Computed values

According to DFT (r2SCAN), the (001) surface of Y2MnFeO6 [P21/c] has an ionisation energy of 4.72 eV.

At the DFT (r2SCAN) level, Ti2V2C3 [R-3m] shows a ΔEf of -0.80 eV atom⁻¹.

According to DFT (r2SCAN), ordered ZnTe0.2Se0.8 [I-4m2] has a lattice contribution to the thermal conductivity along a at 300 K (Boltzmann transport, r2SCAN functional) of 12.83 W/mK, a r2SCAN lattice thermal conductivity κL in the b direction at 300 K from the phonon Boltzmann equation of 12.83 W/mK, a lattice thermal conductivity along the c axis at 300 K (BTE, r2SCAN) of 8.66 W/mK, a phonon mean free path at 50% cumulative lattice thermal conductivity at 300 K (BTE, r2SCAN) of 107.3 nm, a κL (avg., isotopically pure, 300 K, r2SCAN-BTE) of 11.93 W/mK and a relative weight of four-phonon processes in the scattering of heat-conducting phonons at 300 K (r2SCAN Boltzmann transport) of 16.0 %.

At the DFT (r2SCAN) level, TaCoP [Pnma] shows a G of 135 GPa and an elastic modulus of 346 GPa.

According to DFT (r2SCAN), the MnCu4In (11-20) surface [P63mc] has an E_surf of 1.49 J m-2.

At the linear response in r²SCAN level, NaCl-type ZrAs shows an electron-phonon coupling constant λ (r2SCAN) of 0.91.

At the DFT-PBEsol level, ordered Sc3Te0.5Se1.5 [P21/m] shows a total magnetic moment per atom of 0.00 μB/atom.

At the r²SCAN+rVV10 with the gap of HSE06, with independent particles level, zinc-blende ZnTe shows a film k at 193 nm of 2.25 and an optical constant n of the film at a wavelength of 193 nm of 1.96.

At the MPB, on r²SCAN with the gap of HSE06 level, La3YO6 [Ia-3] shows a min. pitch of two adjacent waveguides operating at 532 nm of 1027 nm.

According to DFT (r2SCAN), RbCuO2 [Cmcm] has a crystal density of 3.83 g/cm3.

According to DFT (r2SCAN), antiperovskite Ti3TlN has a solar absorptance αs (flat surface) of 47 %, a luminous transmittance in daylight (10 nm film) of 20 %, a localised surface plasmon Q factor (−ε1/ε2) for 633 nm light of 0.00 and a R(633 nm) of 45 %.

According to phonons at Γ and the response to a field (r²SCAN+rVV10), ZnBe2S3 [Fdd2] has a static relative permittivity supplied to AMSET of 7.7 and a ħω_po of 58 meV.